Compound & Space group & Functional & Result \\
\hline
monoclinic Al(SO4)F & C2/c & r²SCAN + SOC & energy separation of the spin-split valence bands 0.00 meV; spin-splitting parameter α of the valence band 0.00 eV Å; spin-splitting energy ΔE (CB) 0.00 meV; spin-splitting coefficient α for conduction electrons 0.00 eV Å \\
C26H34Cl4NOPPd & P1 & r²SCAN + SOC & energy separation of the spin-split valence bands 13 meV; spin-splitting parameter α of the valence band 0.08 eV Å; spin-splitting energy ΔE (CB) 0.00 meV \\
monoclinic NaLaP4O12 & P21/c & r²SCAN + SOC & energy separation of the spin-split valence bands 0.00 meV; spin-splitting parameter α of the valence band 0.00 eV Å; spin-splitting energy ΔE (CB) 0.00 meV; spin-splitting coefficient α for conduction electrons 0.00 eV Å \\
Pb13O10Br6 & C2/c & r²SCAN + SOC & energy separation of the spin-split valence bands 0.00 meV; spin-splitting parameter α of the valence band 0.00 eV Å; spin-splitting energy ΔE (CB) 0.00 meV; spin-splitting coefficient α for conduction electrons 0.00 eV Å \\
monoclinic Ca3SbP & C2/m & r²SCAN + SOC & energy separation of the spin-split valence bands 0.00 meV; spin-splitting parameter α of the valence band 0.00 eV Å; spin-splitting energy ΔE (CB) 0.00 meV; spin-splitting coefficient α for conduction electrons 0.00 eV Å \\
KTlSiS3 & C2/m & r²SCAN + SOC & energy separation of the spin-split valence bands 0.00 meV; spin-splitting parameter α of the valence band 0.00 eV Å; spin-splitting energy ΔE (CB) 0.00 meV; spin-splitting coefficient α for conduction electrons 0.00 eV Å \\
monoclinic K4Ti3S14 & C2/c & r²SCAN + SOC & energy separation of the spin-split valence bands 0.00 meV; spin-splitting parameter α of the valence band 0.00 eV Å; spin-splitting energy ΔE (CB) 0.00 meV; spin-splitting coefficient α for conduction electrons 0.00 eV Å \\
monoclinic Sr4As2O & P21/m & r²SCAN + SOC & energy separation of the spin-split valence bands 0.00 meV; spin-splitting parameter α of the valence band 0.00 eV Å; spin-splitting energy ΔE (CB) 0.00 meV; spin-splitting coefficient α for conduction electrons 0.00 eV Å \\
monoclinic C6H14N8O2 & C2/c & r²SCAN + SOC & energy separation of the spin-split valence bands 0.00 meV; spin-splitting parameter α of the valence band 0.00 eV Å; spin-splitting energy ΔE (CB) 0.00 meV; spin-splitting coefficient α for conduction electrons 0.00 eV Å \\
(NH3)2·H2O & P21/c & r²SCAN + SOC & energy separation of the spin-split valence bands 0.00 meV; spin-splitting parameter α of the valence band 0.00 eV Å; spin-splitting energy ΔE (CB) 0.00 meV; spin-splitting coefficient α for conduction electrons 0.00 eV Å \\
RbTlSnS3 & Cmcm & r²SCAN + SOC & energy separation of the spin-split valence bands 0.00 meV; spin-splitting parameter α of the valence band 0.00 eV Å; spin-splitting energy ΔE (CB) 0.00 meV; spin-splitting coefficient α for conduction electrons 0.00 eV Å \\
Al2O3 & C2/c & r²SCAN + SOC & energy separation of the spin-split valence bands 0.00 meV; spin-splitting parameter α of the valence band 0.00 eV Å; spin-splitting energy ΔE (CB) 0.00 meV; spin-splitting coefficient α for conduction electrons 0.00 eV Å \\
monoclinic CaCO3 & P21 & r²SCAN + SOC & energy separation of the spin-split valence bands 0.00 meV; spin-splitting energy ΔE (CB) 1 meV \\
triclinic Hg2(H4TeO6)(H6TeO6)·2H2O & P-1 & r²SCAN + SOC & energy separation of the spin-split valence bands 0.00 meV; spin-splitting parameter α of the valence band 0.00 eV Å; spin-splitting energy ΔE (CB) 0.00 meV; spin-splitting coefficient α for conduction electrons 0.00 eV Å \\
BaSb2P & C2/m & r²SCAN + SOC & energy separation of the spin-split valence bands 0.00 meV; spin-splitting parameter α of the valence band 0.00 eV Å; spin-splitting energy ΔE (CB) 0.00 meV; spin-splitting coefficient α for conduction electrons 0.00 eV Å \\
monoclinic TlThTe2Br & P21/m & r²SCAN + SOC & energy separation of the spin-split valence bands 0.00 meV; spin-splitting parameter α of the valence band 0.00 eV Å; spin-splitting energy ΔE (CB) 0.00 meV; spin-splitting coefficient α for conduction electrons 0.00 eV Å \\